Simulation summary

At the DFT (r2SCAN) level, Nb₃GeC (Cmcm) shows a mean Bader charge (Nb) of 1.07 e, a mean Bader charge (Ge) of -1.33 e and a mean Bader charge (C) of -1.88 e.